Calculations on the gas-phase dissociation AlH2(NEtMe) → AlH(NEtMe) + H with ωB97M-V//ωB97X-D3(BJ) (remark: not checked against measurements) yield a bond strength (BDE, 0 K) of 3.73 eV.

With ωB97M-V//ωB97X-D3(BJ), we obtain for the unimolecular gas-phase decomposition of Si(O)H(OH) to Si(O)H + OH (remark: not checked against measurements) a bond strength (BDE, 0 K) of 5.42 eV.

With PBE0-D3(BJ)//ωB97X-D3(BJ), we obtain for the gas-phase dissociation HfEtCl3 → HfCl3 + C2H5 (remark: not checked against measurements) a bond strength (BDE, 0 K) of 3.09 eV.

Calculations on the gas-phase dissociation SiMe(OH) → Si(OH) + CH3 with ωB97M-V//ωB97X-D3(BJ) (remark: not checked against measurements) yield a bond strength (BDE, 0 K) of 3.23 eV.

Calculations on the gas-phase dissociation Al(Me-amd) → Al + Me-amd (Me-amd: N,N'-dimethylacetamidinato) with r2SCAN-D4//ωB97X-D3(BJ) (remark: not checked against measurements) yield a bond strength (BDE, 0 K) of 4.17 eV.

Calculations on the gas-phase dissociation AlCl3(PMe3) → AlCl3 + PMe3 with B2GP-PLYP-D3(BJ)//ωB97X-D3(BJ) (remark: not checked against measurements) yield a bond strength (BDE, 0 K) of 1.66 eV.

With r2SCAN-D4//ωB97X-D3(BJ), we obtain for the gas-phase dissociation AlH2(SMe) → AlH(SMe) + H (remark: not checked against measurements) a bond strength (BDE, 0 K) of 3.38 eV.

With PBE0-D3(BJ)//ωB97X-D3(BJ), we obtain for the gas-phase dissociation CF3CF=CH2 → CF3CCH2 + F (parent molecule: 2,3,3,3-tetrafluoropropene) (remark: not checked against measurements) a bond strength (BDE, 0 K) of 5.18 eV.

Calculations on the gas-phase dissociation SnMe3Ph → SnMe2Ph + CH3 with PBE0-D3(BJ)//ωB97X-D3(BJ) (remark: not checked against measurements) yield a bond strength (BDE, 0 K) of 2.86 eV.

Calculations on the gas-phase dissociation Ir(hfac)(C2H4)2 → Ir(C2H4)2 + hfac (hfac: hexafluoroacetylacetonato) with B2GP-PLYP-D3(BJ)//ωB97X-D3(BJ) (remark: not checked against measurements) yield a bond strength (BDE, 0 K) of 4.40 eV.

Calculations on RuF → Ru + F (gas phase) with B2GP-PLYP-D3(BJ)//ωB97X-D3(BJ) (remark: not checked against measurements; includes a large, rough spin-orbit shift; an atom's spin-orbit lowering may be too small) yield a bond strength (BDE, 0 K) of 4.26 eV.

With r2SCAN-D4//ωB97X-D3(BJ), we obtain for the gas-phase dissociation P(NMe2) → P + NMe2 (remark: not checked against measurements) a bond strength (BDE, 0 K) of 2.67 eV.